HISS predicts that BaMgAl2Si(010) (space group Imm2) (film thickness 9.2 Å) (remark: doubtful) has a density of states N(E) averaged over approximately E_F ± 0.2 eV of 0.521 states/eV per atom.
GGA-PBEsol predicts that La substituting for Sr in BaSrS2O8 (space group P-3m1) (25% La) (remark: doubtful: the moment doesn't fit the electron count, so bands are partly filled on this k-mesh) has a net spin magnetisation per cell of 0.750 μ_B and a highest spin magnetic moment among all atomic sites of 0.173 μ_B.